DFT results

## hydroxylated monoclinic HfO2(-111), with 2.3 terminal OH and 2.3 bridging OH per nm², surface Hf atom (bonded to 6 O, and to N of the adsorbate; 1.9 Å below the adsorbate-free surface's top heavy atom) beside the adsorbed product of the step OH* + aniline → NHPh* + H2O, coverage 0.76 per nm²
r²SCAN+rVV10 results
remark: the product may have lower forms
minimum bond distance r_min(Hf–O): 2.07 angstrom
longest Hf–O bond length: 2.32 angstrom
r(Hf_surf–N_ads): 2.14 angstrom